DFT results

compound; symmetry; system; theory; remark; result; experiment
orthorhombic BaCaGe; Pnma, no. 62; -; r²SCAN; -; lowest energy change on exchanging the positions of two dissimilar atoms 0.55 eV; -
orthorhombic NPr3Se3; Pnma, no. 62; (100) slab; band alignment in G0W0 (on r2SCAN's bands); 4f levels left out; "ionization energy (G0W0) 5.67 eV; G0W0 electron affinity 3.57 eV; G0W0 hole injection barrier from silicon at the most stable surface -0.26 eV; lower of the G0W0 electron and hole injection barriers from silicon -0.26 eV; CBO vs Si (G0W0, most stable face) 1.05 eV"; -
Ta18AgGe11; C2; -; r²SCAN; -; average volume per atom 16.6 Å^3/atom; -
zincblende Ge0.5Si0.5; -; K in an interstitial position (K_i); r²SCAN; may include the filling of a band; "single-atom potassium binding energy in the host -4.03 eV; insertion voltage for a single K atom -4.03 V"; -
tetragonal AgIr4Sc5; P4/mmm, no. 123; -; r²SCAN; -; "D_calc 10.62 g/cm3; energy relative to competing phases -3 meV per atom; atomization energy per atom 6.11 eV/atom; N(EF) 0.27 per eV per atom"; -
pyrochlore yttrium hafnate; Fd-3m, no. 227; -; r²SCAN; -; E_form -3.85 eV/atom; -
La2ZrS5; Pnma; -; DD-r2SCANH with spin-orbit coupling; -; offset of the lowest direct gap above the band gap computed with DD-r²SCANH 0.00 eV; -
monoclinic zinc molybdate; -; -; an optimally tuned hybrid (PBE-based, with a spin-orbit correction); -; offset of the lowest direct gap above the band gap, calculated with the optimally tuned hybrid 0.03 eV; -
tetragonal ReRuTi2; P4/mmm, no. 123; -; r²SCAN; -; K0 235 GPa; -
hexagonal LaMgTl; P-62m, no. 189; -; r²SCAN; -; E_form -0.48 eV/atom; -
BaAl5; P6/mmm; -; r²SCAN; -; E_form -0.16 eV/atom; -
rocksalt titanium monocarbide; -; -; r2SCAN+rVV10; -; "D_calc 4.93 g/cm3; energy relative to competing phases -54 meV per atom; atomization energy per atom 7.33 eV/atom; N(EF) 0.12 per eV per atom"; density = 4.93 g/cm³ (face-centred cubic, 298 K), cohesive energy = 7.1 eV per atom (cubic, atomization energy from thermochemical data at 298 K)